Simulation summary

When rhombohedral Ni$_{6}$Zr$_{7}$ [No. 166] is calculated with EAM (force field), the shear modulus (Hill average) is 31.91 GPa, the Young's modulus (Hill average) is 88.11 GPa, the elastic constant C11 is 197.6 GPa, the elastic constant C12 is 93.14 GPa, the elastic constant C13 is 78.77 GPa and the elastic constant C33 is 210.9 GPa.
When monoclinic Cl$_{6}$MgMn$_{2}$ [No. 12] is calculated with rVV10 (remark: not the ground state), the shear modulus (Hill average) is 12.30 GPa, the Young's modulus (Hill average) is 31.80 GPa, the largest spin moment on one atom is 4.489 μB and the Poisson's ratio (Hill average) is 0.293.
When cubic IrLu$_{2}$Ru [No. 225] (at the lattice parameters of Sc$_{2}$RuIr) is calculated with MACE-MPA-0 (machine-learned potential), the shear modulus (Hill average) is 95.75 GPa, the Young's modulus (Hill average) is 251.6 GPa, the elastic constant C11 is 373.8 GPa, the elastic constant C12 is 151.2 GPa, the elastic constant C44 is 86.59 GPa and the Poisson's ratio (Hill average) is 0.314.
When tetragonal As$_{3}$Ir$_{4}$MnNd$_{2}$ [No. 115] is calculated with MACE-MPA-0 (machine-learned potential), the shear modulus (Hill average) is 46.53 GPa, the Young's modulus (Hill average) is 126.2 GPa, the elastic constant C11 is 217.6 GPa, the elastic constant C12 is 107.9 GPa, the elastic constant C13 is 120.3 GPa and the elastic constant C33 is 180.9 GPa.
We ran PET-OMat-S (machine-learned potential) on cubic FK$_{3}$S [No. 221] and found that its shear modulus (Hill average) is 14.57 GPa, its Young's modulus (Hill average) is 36.16 GPa, its elastic constant C11 is 55.01 GPa, its elastic constant C12 is 7.35 GPa, its elastic constant C44 is 10.37 GPa and its Poisson's ratio (Hill average) is 0.241.
When Co4Cu3Ni [Immm] is calculated with SevenNet-l3i5 (machine-learned potential), the shear modulus (Hill average) is 73.09 GPa, the Young's modulus (Hill average) is 197.6 GPa, the Poisson's ratio (Hill average) is 0.352, the longitudinal speed of sound in a polycrystal is 5.981 km/s, the transverse speed of sound in a polycrystal is 2.858 km/s and the elastic Debye temperature is 427.0 K.
When orthorhombic ordered Si$_{0.5}$Ge$_{0.5}$O$_{2}$ [No. 65] is calculated with rigid-ion Morse (force field), the shear modulus (Hill average) is 150.4 GPa, the Young's modulus (Hill average) is 385.6 GPa, the Poisson's ratio (Hill average) is 0.282, the longitudinal speed of sound in a polycrystal is 9.816 km/s, the transverse speed of sound in a polycrystal is 5.409 km/s and the elastic Debye temperature is 867.1 K.
We ran MACE-MPA-0 (machine-learned potential) on rhombohedral F$_{6}$MoP [No. 148] (remark: doubtful: it relaxed to a cell whose proportions differ from the given one's by over 8%) and found that its shear modulus (Hill average) is 24.98 GPa, its Young's modulus (Hill average) is 61.21 GPa, its elastic constant C11 is 78.74 GPa, its elastic constant C12 is 8.17 GPa, its elastic constant C13 is 25.49 GPa and its elastic constant C33 is 58.49 GPa.
When RuCo3CuAl3 [P4mm] is calculated with MACE-MPA-0 (machine-learned potential), the shear modulus (Hill average) is 85.78 GPa, the Young's modulus (Hill average) is 222.0 GPa, the elastic constant C11 is 245.6 GPa, the elastic constant C12 is 157.6 GPa, the elastic constant C13 is 133.2 GPa and the elastic constant C33 is 279.2 GPa.
When monoclinic CHfNbZn [No. 10] is calculated with MACE-MPA-0 (machine-learned potential), the shear modulus (Hill average) is 63.85 GPa, the Young's modulus (Hill average) is 163.5 GPa, the Poisson's ratio (Hill average) is 0.281, the longitudinal speed of sound in a polycrystal is 4.745 km/s, the transverse speed of sound in a polycrystal is 2.621 km/s and the elastic Debye temperature is 348.1 K.
We ran MACE-MPA-0 (machine-learned potential) on In2PbMnCl6 [R-3] and found that its shear modulus (Hill average) is 7.96 GPa, its Young's modulus (Hill average) is 21.47 GPa, its elastic constant C11 is 36.75 GPa, its elastic constant C12 is 23.35 GPa, its elastic constant C13 is 17.32 GPa and its elastic constant C33 is 28.42 GPa.
We ran MACE-MPA-0 (machine-learned potential) on BeCu2PbSe4 [Aem2] and found that its shear modulus (Hill average) is 17.31 GPa, its Young's modulus (Hill average) is 46.85 GPa, its highest zone-centre vibration of the computed cell is 465.0 cm⁻¹, its energy relative to the I-42m order is 4.881 meV/atom, its Poisson's ratio (Hill average) is 0.353 and its longitudinal speed of sound in a polycrystal is 3.573 km/s.
We ran r2SCAN meta-GGA on trigonal O$_{6}$TaTiY [No. 163] and found that its shear modulus (Hill average) is 79.20 GPa, its Young's modulus (Hill average) is 205.4 GPa, its elastic constant C11 is 330.9 GPa, its elastic constant C12 is 151.6 GPa and its elastic constant C13 is 109.2 GPa.
When trigonal C$_{2}$Ge$_{3}$Pb [No. 156] is calculated with PET-OMat-S (machine-learned potential), the shear modulus (Hill average) is 44.21 GPa, the Young's modulus (Hill average) is 110.8 GPa, the elastic constant C11 is 129.6 GPa, the elastic constant C12 is 49.38 GPa, the elastic constant C13 is 36.93 GPa and the elastic constant C33 is 168.7 GPa.
We ran HSE06 hybrid DFT on orthorhombic ordered Ta$_{0.5}$Nb$_{0.5}$W$_{3}$ [No. 65] and found that its shear modulus (Hill average) is 134.5 GPa, its Young's modulus (Hill average) is 350.4 GPa, its Poisson's ratio (Hill average) is 0.303, its longitudinal speed of sound in a polycrystal is 5.198 km/s, its transverse speed of sound in a polycrystal is 2.764 km/s and its elastic Debye temperature is 363.1 K.
When CH4N2S [P4/nmm] is calculated with SevenNet-0+D3(BJ) (machine-learned potential), the shear modulus (Hill average) is 11.69 GPa, the Young's modulus (Hill average) is 30.22 GPa, the elastic constant C11 is 35.35 GPa, the elastic constant C12 is 10.57 GPa, the elastic constant C13 is 19.74 GPa and the elastic constant C33 is 61.08 GPa.